Calculated properties

α-cristobalite SiO$_2$(101) with 4.9 Q3 silanols (single Si-OH) per nm², reaction O-Mn(C5H5)* + N2H4 → O-Mn(NHNH2)* + CpH (co-reactant's ligand exchange; following O-H* + MnCp2 → O-Mn(C5H5)* + CpH; the grafted Mn is bonded to one O and one OH of the surface), 1.63 nm² surface cell
functional: HSE06-D3(BJ)//r2SCAN+rVV10
remark: r2SCAN+rVV10 missed its lab check on barriers; the reference surface isn't in its lowest form
activation barrier from the adsorbed state: 1.10 eV
saddle-point energy relative to the separated reactants: 0.06 eV